Task: estimate the r2SCAN result for K2Ir(IO3)6 (R-3).
Answer: net magnetization 0.00 μB per atom

Q: What does r2SCAN give for LaYCo (Cm)?
A: The closest La–Co contact distance is 2.65 Å and the closest Y–Co contact distance is 2.84 Å.